{"formula": "rhombohedral Al4 Co1 Cu1 Rh2", "sg": "R-3m", "xc": "DFT (r2SCAN)", "density [g/cm³]": 7.098, "mean distance to the nearest neighbour [Å]": 2.515, "lattice constant a [Å]": 4.157, "lattice constant c [Å]": 20.46, "mean distance from the Cu site to its 14 nearest neighbours [Å]": 2.735}
{"formula": "tetragonal Be1 Mg2 Te5 Zn2", "sg": "I-4m2", "xc": "hybrid DFT (HSE06)", "density [g/cm³]": 4.682, "mean distance to the nearest neighbour [Å]": 2.648, "lattice constant a [Å]": 4.324, "lattice constant c [Å]": 31.35, "mean distance from the Be site to its 4 nearest neighbours [Å]": 2.522}
{"formula": "IrRuZnGa", "sg": "F-43m", "case": "+2% biaxial strain in the (110) plane", "xc": "DFT (r2SCAN)", "density [g/cm³]": 12.81, "mean distance to the nearest neighbour [Å]": 2.589, "shortest distance from Ga to its first shell of neighbours [Å]": 2.586, "longest distance from Ga to its first shell of neighbours [Å]": 2.660, "strain normal to the (110) plane [%]": -1.653}
{"formula": "NaVN2", "sg": "Fd-3m", "xc": "hybrid DFT (HSE06)", "density [g/cm³]": 2.518, "mean distance to the nearest neighbour [Å]": 2.163, "lattice constant a [Å]": 8.133, "mean distance from the Na site to its 20 nearest neighbours [Å]": 3.432}
{"formula": "orthorhombic Ta1 Ti2", "sg": "Cmmm", "xc": "DFT (r2SCAN)", "density [g/cm³]": 8.807, "mean distance to the nearest neighbour [Å]": 2.807, "lattice constant a [Å]": 4.586, "lattice constant b [Å]": 13.63, "lattice constant c [Å]": 3.339, "mean distance from the Ti site to its 8 nearest neighbours [Å]": 2.832}
{"formula": "hexagonal C3 Sc1 Tl3", "sg": "P63/mmc", "xc": "DFT (r2SCAN)", "density [g/cm³]": 9.655, "mean distance to the nearest neighbour [Å]": 2.349, "lattice constant a [Å]": 3.742, "lattice constant c [Å]": 19.69, "mean distance from the Tl site to its first shell of neighbours [Å]": 2.382}
{"formula": "monoclinic Cl6 Mg1 Ni2", "sg": "C2/m", "xc": "r2SCAN+rVV10", "density [g/cm³]": 3.195, "mean distance to the nearest neighbour [Å]": 2.403, "lattice constant a [Å]": 15.31, "lattice constant b [Å]": 3.504, "lattice constant c [Å]": 7.075, "β of the conventional cell [°]": 103.9}
{"formula": "monoclinic N2 O3 Y6", "sg": "C2/m", "xc": "DFT (r2SCAN)", "density [g/cm³]": 5.849, "mean distance to the nearest neighbour [Å]": 2.368, "lattice constant a [Å]": 5.960, "lattice constant b [Å]": 10.32, "lattice constant c [Å]": 5.970, "β of the conventional cell [°]": 109.5}
{"formula": "triclinic silver tetrachlorogallate (AgGaCl4)", "sg": "P-1", "xc": "rev-vdW-DF2", "density [g/cm³]": 3.316, "mean distance to the nearest neighbour [Å]": 2.266, "lattice constant a [Å]": 6.486, "lattice constant b [Å]": 6.723, "lattice constant c [Å]": 7.431, "mean distance from the Ag site to its 2 nearest neighbours [Å]": 2.585}
{"formula": "trigonal Re1 Se4 Ti1", "sg": "P-3m1", "xc": "rev-vdW-DF2", "density [g/cm³]": 7.159, "mean distance to the nearest neighbour [Å]": 2.544, "lattice constant a [Å]": 3.438, "lattice constant c [Å]": 24.93, "mean distance from the Se site to its 3 nearest neighbours [Å]": 2.547}
{"formula": "tetragonal Bi2 Sn2 Zn1", "sg": "I4/mmm", "xc": "DFT (r2SCAN)", "density [g/cm³]": 8.186, "mean distance to the nearest neighbour [Å]": 3.056, "lattice constant a [Å]": 4.094, "lattice constant c [Å]": 17.44, "mean distance from the Zn site to its 8 nearest neighbours [Å]": 3.285}
{"formula": "hexagonal Al3 As8 B3 Ga2", "sg": "P-6m2", "xc": "r2SCAN+D3(BJ)", "density [g/cm³]": 4.056, "mean distance to the nearest neighbour [Å]": 2.246, "lattice constant a [Å]": 3.683, "mean distance from the As site to its 3 nearest neighbours [Å]": 2.246}
{"formula": "tetragonal Al2 Fe2 Ir2 Ni1 Ti1", "sg": "P-4m2", "xc": "DFT (PBEsol)", "remark": "not the ground state", "density [g/cm³]": 10.82, "mean distance to the nearest neighbour [Å]": 2.519, "lattice constant a [Å]": 4.178, "lattice constant c [Å]": 5.772, "mean distance from the Ni site to its 8 nearest neighbours [Å]": 2.514}
{"formula": "rhombohedral Al1 Mn1 O6 Sc2", "sg": "R3", "xc": "DFT (r2SCAN)", "density [g/cm³]": 4.293, "mean distance to the nearest neighbour [Å]": 1.955, "lattice constant a [Å]": 5.143, "lattice constant c [Å]": 13.57, "mean distance from the Mn site to its 6 nearest neighbours [Å]": 2.031}
{"formula": "orthorhombic ordered Sc0.625Ga0.375N", "sg": "Cmmm", "xc": "hybrid DFT (HSE06)", "density [g/cm³]": 5.283, "mean distance to the nearest neighbour [Å]": 2.159, "lattice constant a [Å]": 6.215, "lattice constant b [Å]": 8.888, "lattice constant c [Å]": 6.214}
{"formula": "tetragonal Ge4 Li3 Ni8 Zn1", "sg": "I4/mmm", "xc": "DFT (PBEsol)", "density [g/cm³]": 7.562, "mean distance to the nearest neighbour [Å]": 2.447, "lattice constant a [Å]": 5.882, "lattice constant c [Å]": 10.74, "mean distance from the Ni site to its 14 nearest neighbours [Å]": 2.640}